Simulation summary

GGA-PBEsol gives Mg substituting for Al (next to 2 N) in In2Al2N3P (Pmm2) (1 in 8) a N(E) within ~0.4 eV of EF of 0.099 states/eV per atom.
GGA-PBEsol predicts that In4HfGeSi2O14 (Cm) has a formation energy per atom of -2.24 eV atom⁻¹.
MACE-MPA-0 (machine-learned potential) predicts that a (11-20)-oriented trigonal SnGe2SeTe2 surface (P3m1) (film 6.3 angstroms in thickness) has a surface energy σ of 0.32 J m-2.
PBE+D3(BJ) predicts that monoclinic Y2C2IBr (Cm) has a formation energy per atom of -1.17 eV atom⁻¹.